{"compound": "clean Ag(111)", "system": "ordered monolayer of the phosphonic acid C12H27O3P (R-PO(OH)2 → RPO3* + H2, R = dodecyl), areal density 3.47 nm⁻², 1-molecule supercell", "method": "rev-vdW-DF2", "remark": "this kind of calculation missed its lab check", "coating thickness t (highest atom of the surface before coating to highest atom of the monolayer, H ignored) [Å]": 12.9}
{"compound": "amorphous In-Ga-Zn-O (In:Ga:Zn = 3:2:1)", "system": "O atom (bonded to 2 In and 1 Ga; to 3 In and 1 Ga without the defect; 3.86 Å from the defect) at an O vacancy with one H 2.3 Å away (charge -1; as H on metal; the missing O was bonded to 2 In and 2 Ga; the metals nearest to the vacant site are In at 1.8 Å, Ga at 2.2 Å, In at 2.4 Å, Ga at 2.4 Å and In at 2.8 Å)", "method": "LAK on r²SCAN geometries", "remark": "such values missed their lab check; a learned potential made the glass; metals trap two of the electrons, and in HSE06 such forms are almost never as stable as charge +1", "C_Q(¹⁷O) [MHz]": 4.20}
{"compound": "amorphous Zr2Al2O7", "system": "one Ar atom, at one cell's lowest site, centred 2.15 Å from the nearest atom of the undisturbed glass, closest contact Ar to O 2.60 Å, at rest", "method": "r²SCAN+rVV10", "remark": "a learned potential made the glass", "atoms-in-molecules (AIM) charge on argon [e]": -0.04, "largest atomic displacement u_max (glass atoms only) [Å]": 0.51, "strain energy of the glass network [eV]": 0.44}
{"compound": "gaseous ZnEt(NCO)", "system": "name: ethyl(isocyanato)zinc", "method": "binary-encounter-Bethe (BEB) theory on Hartree-Fock orbitals with an ωB97M-V threshold", "remark": "this method missed its lab check", "peak total electron-impact ionisation cross-section [Å²]": 12.0}
{"compound": "β-Si3N4(0001) surface with 6.0 NH2/nm² and 6.0 NH/nm²", "system": "reaction N-SiH2(NHtBu)* + NH2 → N-SiH2(NH2)* + NHtBu (ligand's substitution by a radical; following N-H* + SiH2(NHtBu)2 → N-SiH2(NHtBu)* + tBuNH2; the grafted Si is bonded to one NH of the surface), surface cell area 1.50 nm²", "method": "HSE06-D3(BJ)//r²SCAN+rVV10 with a CCSD(T) cluster correction", "remark": "not checked against measurements; a barrierless path may exist", "reaction barrier referenced to the starting point of the path [eV]": 0.21, "TS energy vs. separated reactants [eV]": 0.01, "Ea,rev (from adsorbed products) [eV]": 0.55, "max(Ej − Ei) over all states i and later states j of the reaction path, including the desorbed state [eV]": 0.37}
{"compound": "a shorted capacitor of polar (Pca21) HfO2 (001) between W(110) electrodes", "system": "8 cation planes thick, bcc W strained to fit the film, abrupt single-domain model, polarization counted from cubic fluorite, with 1/2 N added for each outermost cation at its top interface, polarized toward the top interface", "method": "LDA on r²SCAN+rVV10 geometries", "remark": "not checked against measurements", "out-of-plane electric field E_film (negative if opposed to the polarization P) [MV/cm]": 1.1}
{"compound": "otherwise bare Si(111) (2×2) adatom surface", "system": "reaction I* + H* → HI(g) (recombinative desorption) at an adatom and the nearest rest atom (Si-I and Ge-H), surface cell area 1.54 nm²", "method": "rev-vdW-DF2//r²SCAN+rVV10", "remark": "not checked against measurements", "reaction energy ΔEr to the isolated products [eV]": 1.97}
{"compound": "solid Ga(C19H36N3)Cl2 (C19H36N3 has SMILES CC(C)N(C(=NC1CCCCC1)[N-]C1CCCCC1)C(C)C)", "system": "molecular solid in C2/c, primitive cell of 2 formula units, assumed to pack like the corresponding aluminum compound", "method": "rev-vdW-DF2", "remark": "this method missed its lab check on differences between like compounds; this functional's sublimation energies depend on the pseudopotentials", "electronic sublimation energy (no vibrational corrections) [kJ/mol]": 158.4, "approximate solid-to-gas enthalpy change at 298 K (static energy change − 2RT) [kJ/mol]": 153.5, "static sublimation energy without molecular relaxation [kJ/mol]": 163.9, "ΔE_intra (crystal conformation → relaxed gas-phase conformation) [kJ/mol]": -5.5}